Calculated properties

orthorhombic In4PdIrY2 (No. 38) by r²SCAN → Y 4d partial density of states at the Fermi level per eV per Y atom 0.79, Ir 5d partial density of states at the Fermi level per eV per Ir atom 0.40, Pd 4d partial density of states at the Fermi level per eV per Pd atom 0.15, In 5s partial density of states at the Fermi level per eV per In atom 0.042, In 5p partial density of states at the Fermi level per eV per In atom 0.39